optB88-vdW//rev-vdW-DF2 gives the reaction RhO(cod)* → RhO* + cod* on Rh(211) (cod: 1,5-cyclooctadiene) (remark: this method puts whole depositions too far uphill) an energy change of the surface reaction, each species adsorbed on its own of -0.34 eV.